Computed values

ordered ZnS0.75Te0.25 (Cm), Cl(S) center (site 5 of 6), 1/12 substitution | DFT-PBEsol | substitution energy 1.43 eV
RhPt3In (Cmcm), (001) surface, 5.9 Å film | DFT-PBEsol (remark: doubtful) | N(E) within ~0.2 eV of EF 1.217 states/eV per atom
ZrRuFeSn(110) surface (F-43m), film thickness 8.9 Å | DFT-PBEsol | E_vac − EF 4.22 eV
CaYAuGe(110) surface (F-43m), film thickness 10.1 Å | r2SCAN+SOC | E_vac − EF 3.29 eV
Pd5Au2Cu (Pbam), Pd(Cu)^0 center, calculated in a cell of 32 atoms | r2SCAN+SOC | N(E) within ~0.4 eV of EF 1.057 states/eV per atom
LaPtNi3Pd (Imma) | DFT-r2SCAN | N(E) within ~0.4 eV of EF 0.976 states/eV per atom | isotropic shear modulus μ (Hill approximation) 62.81 GPa | modulus of elasticity (Hill average) 166.5 GPa | Poisson's ratio (Voigt–Reuss–Hill average) 0.325 | longitudinal wave velocity of the polycrystalline aggregate 4.734 km/s | polycrystalline shear wave velocity 2.409 km/s
CuBSSe (I212121), Ga(B) center, 1/10 substitution | DFT (LDA) (remark: doubtful: it includes the strain energy of another functional's geometry) | substitution energy -0.55 eV
Ca2ZrO4 (Pbam), (100) surface, 8.5 Å film | r2SCAN+D3(BJ)-ATM | surface formation energy 1.69 J m⁻²
KCN (Pmmn) | revM06 | computed largest gap near EF 8.904 eV | computed highest occupied to lowest unoccupied eigenvalue gap 8.904 eV
Sr2NiCu(10-10) surface (P63/mmc), film thickness 3.6 Å | HSEsol | E_vac − EF 3.24 eV
YAu2Al4Si (P4/nmm), Pt(Au) center (5-fold site), 1/8 substitution | DFT-r2SCAN | N(E) within ~0.4 eV of EF 0.222 states/eV per atom
EuCuGa3(100) surface (I4mm), film thickness 6.3 Å | HISS (remark: not the ground state) | DOS spin polarization near EF -7.69 % | largest on-site spin moment 6.998 μ_B
Sc5CuS8 (F-43m), V(Sc)^0 center (4-fold site), supercell size: 28 atoms, reference: pure elements | DFT-r2SCAN | defect formation enthalpy ΔHf 7.59 eV
CaIn2Ge2(11-20) surface (P-3m1), film thickness 8.9 Å | PET-OMat-S (machine-learned potential) | surface formation energy 0.56 J m⁻²
Ba2LaRuO6 (R-3), W(Ba) center, 1/8 substitution | PBEsol+U (remark: not the ground state) | total spin magnetic moment of the cell 8.002 μ_B | largest on-site spin moment 1.414 μ_B
CsInBr3(010) surface (P-1), film thickness 15.0 Å | DFT (LDA) | electron affinity χ 3.32 eV
SrAuSbTe3(010) surface (P21/m), film thickness 6.6 Å | DFT-PBEsol | valence band maximum below the vacuum level 4.44 eV
SrPd2Zn (C2/m), neutral Zn interstitial, 36-atom cell | r2SCAN+SOC | N(E) within ~0.4 eV of EF 0.326 states/eV per atom
LaSc5Rh4 (P4/mmm), (101) surface, 12.6 Å film | r2SCAN+SOC (remark: doubtful) | N(E) within ~0.2 eV of EF 0.623 states/eV per atom
Au14ZnIn (P4/mmm), Ag(Au) center (site 2 of 5), 1/28 substitution | DFT-r2SCAN | N(E) within ~0.4 eV of EF 0.306 states/eV per atom
MgYRh(001) surface (Pnma), film thickness 12.7 Å | SevenNet-0 (machine-learned potential) | surface formation energy 1.00 J m⁻²
Sn2S3Se (P-1) | r2SCAN+D3(BJ) | atomic volume 24.2 Å3/atom
HfWTi2O8 (Cmmm), V(O)^0 center (next to 2 Ti and 1 W), calculated in a cell of 24 atoms | DFT-HSE06 | N(E) within ~0.4 eV of EF 0.221 states/eV per atom
ordered W0.5Mo0.5S0.75Te1.25 (P3m1) | r2SCAN+rVV10 | ΔEf -0.43 eV/atom
NaCa2AgBr6 (R3) | vdW-DF-C09 | computed largest gap near EF 3.359 eV | computed highest occupied to lowest unoccupied eigenvalue gap 3.359 eV
RhCo6Ni2Al3 (Fmmm), Al(Co)^0 center (next to 4 Al, 4 Co, 2 Ni and 2 Rh), calculated in a cell of 36 atoms | DFT-PBEsol (remark: doubtful: it relaxed to a cell whose proportions differ from the given one's by over 8%) | N(E) within ~0.4 eV of EF 1.133 states/eV per atom | DOS spin polarization near EF -47.04 % | total spin magnetic moment of the cell 23.18 μ_B | largest on-site spin moment 1.333 μ_B
ordered CaMg0.5Zn1.5 (P63/mmc), V(Mg)^0 center, supercell size: 36 atoms, reference: pure elements | DFT-PBEsol | defect formation enthalpy ΔHf 1.22 eV
RbAuZnS2 (Cmme), Zn(Au)^0 center, calculated in a cell of 30 atoms | AK13 | computed largest gap near EF 2.128 eV | computed highest occupied to lowest unoccupied eigenvalue gap 0.000 eV
SiBiTe3 (P-31m), two-dimensional structure, 2 monolayers | HSE06+D3 | cleaving energy 0.20 J m⁻²
Sr3Ti2O6 (I4/mmm), N substituting for O (next to 1 Ti), 3.33% N | TM | N(E) within ~0.4 eV of EF 0.331 states/eV per atom
VPd14Ga (P4/mmm), Vac(Pd)^0 center (site 2 of 5), calculated in a cell of 32 atoms | DFT-PBEsol (remark: doubtful) | total spin magnetic moment of the cell 1.512 μ_B
TiMnRuSi (F-43m), Ru(Ti)^0 center, supercell size: 32 atoms, reference: pure elements | DFT-r2SCAN | defect formation enthalpy ΔHf 1.94 eV